amorphous InGaZnO4, In atom (neighbours O at 2.07, 2.12, 2.12 and 2.27 Å; H at 1.80 Å; nearest metal Zn at 2.99 Å; 1.8 Å from the defect) at an O vacancy holding one H (charge 0; as H on metal; the missing O was bonded to 3 In; nearest metals In at 2.0 Å, In at 2.2 Å, In at 2.3 Å, Zn at 3.1 Å and In at 3.1 Å) | HSE06 on r2SCAN geometries (remark: a learned potential made the glass; the structure isn't a minimum in HSE06; it may ionize in a larger cell; this form is never the stable one in HSE06) | s-orbital spin population in the atom's PAW sphere: -0.004 electrons | p-electron spin moment of the atom within its PAW sphere: 0.000 electrons | net spin of d character in the atom's projector augmented-wave sphere: 0.006 electrons
amorphous InGaZnO_x (In/Ga/Zn molar ratio 2/1/2), H atom (neighbours Ga at 1.68 Å (which has 4 O), Ga at 1.89 Å (4 O); nearest O at 2.56 and 2.60 Å) at an O vacancy holding one H (charge 0; as H on metal; the missing O was bonded to 2 In and 1 Ga; nearest metals Ga at 1.6 Å, In at 1.7 Å, Ga at 3.3 Å, In at 3.4 Å and Zn at 3.5 Å) | HSE06 on r2SCAN geometries (remark: a learned potential made the glass; it may ionize in a larger cell; this form is never the stable one in HSE06) | s-orbital spin population in the atom's PAW sphere: 0.022 electrons
amorphous In-Ga-Zn oxide (In:Ga:Zn = 3:1:1), Ga atom (neighbours O at 1.87, 1.91 and 1.96 Å; nearest metal Ga at 2.89 Å; 1.64 Å from the defect) with the most spin in its sphere at an O vacancy with one H 2.4 Å away (charge 0; as H on metal; the missing O was bonded to 3 In and 1 Ga; the metals nearest to the vacant site are Ga at 1.6 Å, In at 2.3 Å, In at 2.5 Å, In at 3.6 Å and Ga at 3.8 Å) | HSE06 on r2SCAN geometries (remark: a learned potential made the glass; it may ionize in a larger cell; this form is never the stable one in HSE06) | s-orbital spin population in the atom's PAW sphere: 0.184 electrons | p-electron spin moment of the atom within its PAW sphere: 0.089 electrons | net spin of d character in the atom's projector augmented-wave sphere: 0.010 electrons
amorphous InGaZnO_x (In/Ga/Zn molar ratio 1/1/4), Ga atom (neighbours O at 1.82, 1.84 and 1.88 Å; nearest metal Zn at 2.64 Å; 2.6 Å from the defect) with the most spin in its sphere at an O vacancy holding one H (charge 0; as H on metal; the missing O was bonded to 2 Ga and 2 Zn; nearest metals Ga at 1.8 Å, Zn at 1.8 Å, Zn at 2.5 Å, Ga at 2.6 Å and Zn at 3.3 Å) | LAK on r2SCAN geometries (remark: a learned potential made the glass; it may ionize in a larger cell; this form is never the stable one in HSE06) | s-orbital spin population in the atom's PAW sphere: 0.078 electrons | p-electron spin moment of the atom within its PAW sphere: 0.091 electrons | net spin of d character in the atom's projector augmented-wave sphere: 0.014 electrons
amorphous InGaZnO_x (In/Ga/Zn molar ratio 1/2/1), H atom (neighbours Ga at 1.57 Å (which has 4 O); nearest O at 2.29 and 2.64 Å) at an O vacancy with one H 3.7 Å away (charge 0; as H on metal; the missing O was bonded to 1 In and 2 Ga; the metals nearest to the vacant site are In at 1.7 Å, Ga at 1.8 Å, In at 2.7 Å, Ga at 2.8 Å and Ga at 3.2 Å) | LAK on r2SCAN geometries (remark: a learned potential made the glass; it may ionize in a larger cell; this form is never the stable one in HSE06) | s-orbital spin population in the atom's PAW sphere: 0.004 electrons
amorphous InGaZnO_x (In/Ga/Zn molar ratio 1/3/6), O atom (neighbours Ga at 1.95 Å (which has 4 O), Zn at 2.02 Å (5 O), Zn at 2.11 Å (4 O), Zn at 2.24 Å (4 O); 1.94 Å from the defect) at an O vacancy holding one H (charge 0; as H on metal; the missing O was bonded to 1 Ga and 3 Zn; nearest metals Zn at 1.5 Å, Ga at 2.0 Å, Zn at 2.5 Å, Ga at 3.1 Å and Zn at 3.1 Å) | LAK on r2SCAN geometries (remark: a learned potential made the glass; this form is never the stable one in HSE06) | s-orbital spin population in the atom's PAW sphere: 0.009 electrons | p-electron spin moment of the atom within its PAW sphere: 0.126 electrons
amorphous Ga2O3, Ga atom (neighbours O at 1.86, 1.89 and 1.92 Å; nearest metal Ga at 2.82 Å; 3.09 Å from the defect) with the most spin in its sphere at an O vacancy holding one H (charge 0; as H on metal; the missing O was bonded to 3 Ga; nearest metals Ga at 1.8 Å, Ga at 2.3 Å, Ga at 2.8 Å, Ga at 3.1 Å and Ga at 3.6 Å) | HSE06 on r2SCAN geometries (remark: a learned potential made the glass; this form is never the stable one in HSE06) | s-orbital spin population in the atom's PAW sphere: 0.195 electrons | p-electron spin moment of the atom within its PAW sphere: 0.114 electrons | net spin of d character in the atom's projector augmented-wave sphere: 0.008 electrons
a-In-Ga-O (cation ratio In:Ga = 1:2), In atom (neighbours O at 2.09, 2.10, 2.14, 2.26 and 2.35 Å; nearest metal Ga at 3.08 Å; 2.47 Å from the defect) at an O vacancy holding one H (charge 0; as H on metal; the missing O was bonded to 1 In and 2 Ga; nearest metals Ga at 1.8 Å, Ga at 1.9 Å, In at 2.5 Å, In at 3.3 Å and Ga at 3.4 Å) | LAK on r2SCAN geometries (remark: a learned potential made the glass; this form is never the stable one in HSE06) | s-orbital spin population in the atom's PAW sphere: 0.020 electrons | p-electron spin moment of the atom within its PAW sphere: 0.030 electrons | net spin of d character in the atom's projector augmented-wave sphere: 0.010 electrons